Crystal, Symmetry, Case, Functional, Remark, Result
Ta_5 on single-layer MoSe2, -, "lowest-energy structure found, unreacted with the surface", rev-vdW-DF2, "the same calculation in r2SCAN+rVV10 missed its lab check; a larger cell may hold a lower, longer shape; rests on an intact structure that is metastable against reacting with the surface", "energy released per atom when isolated adatoms aggregate into the cluster (positive if exothermic) 3.04 eV; binding energy of one atom to the rest of the adsorbed cluster, relative to an isolated adatom (positive if bound) 4.13 eV; E_form per atom (vs. bulk metal) 2.88 eV; Eb/n relative to isolated gas-phase atoms (positive = bound) 5.37 eV; dissociation energy into adsorbed 3-atom and 2-atom clusters 5.39 eV"
wurtzite gallium(III) nitride, -, "Zn replacing Ga adjacent to Zn replacing Ga, charge 0, spin 1, about Cs symmetry, nucleus: Zn with 4 N at 1.99 to 2.06 Å, part of the defect, 2.06 Å from the atom with the most spin, mean of 2 alike", HSE06, probably depends on the cell's size; the isotropic part lacks core polarization, isotropic hyperfine coupling constant of ⁶⁷Zn -28.3 MHz; ⁶⁷Zn anisotropic hyperfine constant b (A∥ = a + 2b) 2.86 MHz
H-terminated Ge(110) (one H per surface Ge atom), -, "etch step (*Ge)(*GeH)2Ge• + NF3(g) → (*Ge)(*GeH)2GeF + NF2(g) (the dangling bond taking F from NF3), cell area 1.36 nm²", transition-state theory on HSE06-D3(BJ)//r2SCAN+rVV10 with a ωB97M-V cluster correction, r2SCAN+rVV10 missed its lab check on barriers; semilocal DFT tends to lower or remove radicals' barriers, "log10 of the reaction rate per free site in s⁻¹ from the gas phase at 1 Torr and 25 °C -1.8; log10 of the reaction rate per free site in s⁻¹ from the gas phase at 1 Torr and 250 °C 0.3; log10 of the reaction rate per free site in s⁻¹ from the gas phase at 1 Torr and 600 °C 1.6; log10 of the forward rate constant (s⁻¹) at 25 °C, starting from the adsorbed reactant 7.0"
baddeleyite-type hafnia, -, "Ba replacing Hf adjacent to Ba replacing Hf, charge -1, spin 1/2, about C1 symmetry, nucleus: Hf with 7 O at 2.03 to 2.23 Å, 6.57 Å from the atom with the most spin", DD-PBE0 on HSE06 geometries, this charge is never the stable one; the isotropic part lacks core polarization, ¹⁷⁷Hf isotropic hyperfine parameter a_iso 3.06 MHz; dipolar ¹⁷⁷Hf hyperfine coupling constant T (A∥ = a_iso + 2T) 0.23 MHz
homogeneous gas reaction in which NbI5 and TiCl4 swap ligands to yield NbClI4 and TiCl3I, -, -, ωB97M-V//ωB97X-D3(BJ), not checked against measurements, 298 K enthalpy of the transition structure for elementary step 1 of 2 on the singlet PES relative to infinitely separated reactants -16.6 kJ mol⁻¹
extra Co atom in amorphous SiOₓ with x = 1.5, -, "charge state q = +1, arithmetic mean over cells", r2SCAN, not checked against measurements; the glass is a bond-switching model, migration barrier over 10 Å from the lowest-energy site 1.75 eV
the reaction SiH3CH3* → SiH2CH3* + H* on Si-terminated CoSi2(111) precovered with 0.7 iPr-dad per nm², -, "1.49 nm² cell, iPr-dad: 1,4-diisopropyl-1,4-diazabutadiene", optB88-vdW//rev-vdW-DF2, not checked against measurements, ΔrE for separately adsorbed species -0.72 eV
iridium, Fm-3m, "(111) cleavage with O occupying interstitial sites on the fracture plane, 3.91 O atoms/nm² (1 per 4 primitive surface cells), charge-neutral supercell, cleaved between atomic layers 2.22 Å apart", PBEsol on rescaled r2SCAN geometries, not checked against measurements, "change in rigid work of separation per O atom relative to the pure crystal -2.96 eV; maximum traction under rigid separation (estimated at the r2SCAN peak-traction opening) 31.7 GPa; relative change in peak traction compared with the pure crystal, estimated at the r2SCAN peak opening -29.1 %"
gaseous SnH3(hmds), -, name: (bis(trimethylsilyl)amido)trihydridotin, G0W0@ωB97X-D3(BJ)//ωB97X-D3(BJ), not checked against measurements, "binding energy of occupied level 8, counted from the highest, with levels of like energy grouped 12.2 eV; binding energy of occupied level 9, counted from the highest, with levels of like energy grouped 13.4 eV; binding energy of occupied level 10, counted from the highest, with levels of like energy grouped 13.7 eV; binding energy of occupied level 11, counted from the highest, with levels of like energy grouped 14.2 eV; binding energy of occupied level 12, counted from the highest, with levels of like energy grouped 14.5 eV; binding energy of occupied level 13, counted from the highest, with levels of like energy grouped 14.9 eV"
"O interstitial (O_i) near the interface, o-Hf0.5Zr0.5O2(100) on a-SiO2", -, "depth of 4.4 Å in amorphous SiO2 from interface 1, 2 Si neighbor(s) in charge state 0, 2 Si neighbor(s) in charge state -2", r2SCAN, one site in one model; the defect moves or rebonds away from this site; not converged with the cell's size; its depth differs with its charge; the same calculation in HSE06 missed its lab check, thermodynamic transition level (-1/-2) with respect to the valence band maximum of orthorhombic Hf0.5Zr0.5O2 3.77 eV
reaction MoO2(acac)2* + O* → MoO2(acac)* + CH3C(O)2CHC(CH3)O* on Mo(321), -, acac: acetylacetonate, rev-vdW-DF2, this method puts whole depositions too far uphill, ΔrE for separately adsorbed species -0.61 eV
amorphous Ga-Zn-O with Ga:Zn = 1:2, -, "Zn atom (bonded to 4 O; 3.67 Å from the defect) at an O vacancy with one H 3.9 Å away (charge -1; as H on metal; the missing O was bonded to 4 Zn; the metals nearest to the vacant site are Zn at 1.6 Å, Zn at 1.8 Å, Zn at 1.9 Å, Zn at 2.1 Å and Zn at 2.9 Å)", LAK on r2SCAN geometries, "such values missed their lab check; a learned potential made the glass; it may ionize in a larger cell; metals trap two of the electrons, and in HSE06 such forms are almost never as stable as charge +1", ⁶⁷Zn quadrupolar coupling constant C_Q 14.7 MHz